DFT-LDA gives tetragonal calcium magnesium oxide (Ca₃MgO₄) (P4/mmm) a calculated smallest direct gap of 3.648 eV.
HSEsol predicts that cubic antiperovskite Ca₃BiN has a calculated smallest direct gap of 0.980 eV.
r2SCAN+rVV10 gives rhombohedral Al₆N₅As (R32) a calculated smallest direct gap of 1.052 eV.
As measured, CaCl2 (Pnnm) at ambient pressure has a band gap of 10.5 eV (single crystal, XPS and quantum yield). SCAN predicts that rutile-type calcium dichloride (pressurized to 6 GPa) has a calculated smallest direct gap of 5.934 eV.
r2SCANh predicts that tetragonal ordered Ge₀.₅Si₀.₅O₂ (P-42₁m) (lattice fixed to that of SnSiO₄) has a calculated smallest direct gap of 2.351 eV.
DFT (PBEsol) gives monoclinic Au₄N₃Cl₃ (C2) (+1% [010] uniaxial strain) a calculated smallest direct gap of 0.771 eV.
HSE06 hybrid DFT predicts that a sheet of ZrSnS4 has a calculated smallest direct gap of 1.847 eV.
r2SCAN meta-GGA predicts that rhombohedral strontium aluminum zirconium oxide (SrAl₂ZrO₆) (R32) has a calculated smallest direct gap of 4.008 eV.